With r2SCAN, we obtain for Dy8Ge5C2 in I-4, tetragonal a formation energy of -0.85 eV per atom.
With r2SCAN, we obtain for Zr2ZnGa2 in Fdd2, orthorhombic a formation energy of -0.59 eV per atom.
In the lab, CaSiO3 (wollastonite, P-1) shows a formation enthalpy of -390.6 kcal/mol (298 K). Calculations on CaSiO3 in R-3, rhombohedral with r2SCAN yield a formation energy of -3.22 eV per atom.
Calculations on MgCo2Sn in Fm-3m, cubic with PBE yield a formation energy of -0.05 eV per atom.
Calculations on KTlF4 in I41/amd, tetragonal with r2SCAN yield a formation energy of -2.35 eV per atom.
Calculations on CaCuScS3 in P21/m, monoclinic with HSEsol yield a formation energy of -1.81 eV per atom.
Calculations on Fe2GeS4 in I-42m with r2SCAN yield a formation energy of -0.48 eV per atom.
With r2SCAN, we obtain for KPaF6 in Fm-3m, cubic a formation energy of -3.83 eV per atom.
Calculations on Ga5O6 in P2/m with r2SCAN yield a formation energy of -1.78 eV per atom.
With r2SCAN, we obtain for HfPdZn in P-62m, hexagonal a formation energy of -0.57 eV per atom.
With HSEsol, we obtain for KAgTe in P63/mmc, hexagonal a formation energy of -0.75 eV per atom.
With r2SCAN+U, we obtain for Li13Co6RuO20 in P1, triclinic a formation energy of -1.68 eV per atom.
With r2SCAN+rVV10, we obtain for Pb2AlBr7 in P1, triclinic a formation energy of -1.07 eV per atom.
Calculations on CeGdAs in I4/mmm, tetragonal with r2SCAN yield a formation energy of -1.17 eV per atom.
With r2SCANh, we obtain for lithium niobite (LiNbO2) a formation energy of -2.63 eV per atom.
As measured, Zn(OH)2 (phase not stated) has a formation enthalpy of -642.2 kJ/mol (precipitate). With r2SCAN+rVV10, we obtain for Zn(OH)2 in P21, monoclinic (spin-restricted) a formation energy of -1.28 eV per atom.
With r2SCAN, we obtain for ScNiB in Cmcm, orthorhombic (spin-restricted) a formation energy of -0.51 eV per atom.
With HSE06, we obtain for CsHgSF in P-1, triclinic a formation energy of -1.43 eV per atom.
Calculations on AgInS2 in F-43m, cubic with PBE yield a formation energy of -0.18 eV per atom.
With r2SCAN, we obtain for NaNbO2 in P63/mmc a formation energy of -2.47 eV per atom.
Calculations on Zr2TiTl in P4/mmm, tetragonal with r2SCAN yield a formation energy of -0.11 eV per atom.
Calculations on AgOsBr6 in R-3 with r2SCAN+rVV10 yield a formation energy of -0.27 eV per atom.
Calculations on Ba5IrPb2 in Fmmm with r2SCAN yield a formation energy of -0.55 eV per atom.
Calculations on Pr3Sm2Au4 in P63/mcm, hexagonal with r2SCAN yield a formation energy of -0.71 eV per atom.
With r2SCAN, we obtain for Bi2MoO6 in Cmce a formation energy of -1.69 eV per atom.
With r2SCAN+rVV10, we obtain for KNaPb2Se3 in P-1, triclinic a formation energy of -0.90 eV per atom.
With r2SCAN, we obtain for VMo2B6 in R-3m, rhombohedral a formation energy of -0.56 eV per atom.
Calculations on SrCa2Br6 in Pbca, orthorhombic with r2SCAN+rVV10 yield a formation energy of -2.33 eV per atom.
Calculations on Gd2CoGa8 in P4/mmm, tetragonal with r2SCAN yield a formation energy of -0.47 eV per atom.
Calculations on Sm3Ir2Pt2Al4 in Immm with PBE yield a formation energy of -0.98 eV per atom.
In the lab, MnO(OH) (monoclinic, P21/c) shows a formation enthalpy of -577 kJ/mol (298 K). Calculations on MnO(OH) in P1, triclinic with r2SCAN+U+rVV10 yield a formation energy of -1.66 eV per atom.
With PBE, we obtain for YFeCo2 in R-3m, rhombohedral a formation energy of -0.17 eV per atom.